| Compound | Symmetry | System | Functional | Remark | Result | experimental value |
|---|---|---|---|---|---|---|
| RbLiSiF6 | P312 | F_i^{×} center, 27-atom simulation cell | r2SCAN | - | M_tot per cell 1 μ_B; largest local spin magnetic moment μ_spin 0.866 μ_B | - |
| Al4CS4 | Cmc21 | - | PBEsol | - | hole effective mass (harmonic mean over directions) 0.838 m_e | - |
| Hf-Ru-Rh compound Hf2RuRh | Fm-3m | Ag_Rh center, 1 of 8 replaced | r2SCAN+rVV10 | - | average DOS within approximately ±0.4 eV of the Fermi level 0.658 states/eV per atom | - |
| Hf5S2Se6Te2 | P3m1 | - | r2SCAN+D3(BJ)-ATM | - | average DOS within approximately ±0.4 eV of the Fermi level 0.172 states/eV per atom | - |
| Sr2AlGeAs | P-1 | V_Sr^{×} center (8-fold site), 30-atom simulation cell | r2SCANh | - | theoretical largest energy gap near the Fermi level 0.974 eV; theoretical energy gap between occupied and unoccupied states 0.974 eV | - |
| Y-Ni-In compound YNi4In | F-43m | V_Y^{×} center, 24-atom cell, chemical potentials of the pure elements | PET-OMat-S (machine-learned potential) | - | E_form 2.89 eV | - |
| Ga3NAsSb | Cm | Sb_Ga^{×} center (site 1 of 3), 36-atom simulation cell | HISS | - | average DOS within approximately ±0.4 eV of the Fermi level 0.118 states/eV per atom | - |
| titanium ruthenium phosphide (TiRu3P2) | Pmc21 | Ru_P^{×} center (next to 8 Ru and 1 Ti), 24-atom cell, chemical potentials of the pure elements | HSE06 | doubtful: it includes the strain energy of another functional's geometry | E_form 4.03 eV | - |
| silver mercury bromide (Ag2HgBr4) | I-42m | (101) facet, 10.7 Å thick film | HISS | - | IP 7.86 eV | - |
| MgInGaTe4 | I-4 | neutral Ga-on-In antisite, 35-atom cell, from the pure elements | PET-MAD-S 1.6+D3(BJ) (machine-learned potential) | - | E_form 0.18 eV | - |
| demicheleite-(Cl) (BiSCl) | - | - | GW (G0W0@r2SCAN) | - | theoretical largest energy gap near the Fermi level 2.715 eV; theoretical energy gap between occupied and unoccupied states 2.715 eV | band gap = 1.89 eV (SbSI type) |
| rubidium potassium copper arsenide (Rb3K2CuAs2) | R-3m | - | HISS | - | elastic stiffness c44 4.63 GPa; largest normal-mode wavenumber at the simulation cell's Brillouin-zone center 259.1 cm^-1; Poisson's ratio νH in the Hill approximation 0.296; polycrystalline P-wave velocity 2.955 km/s; polycrystalline transverse sound velocity 1.591 km/s; Debye temperature ΘD from the average sound velocity 164.8 K | - |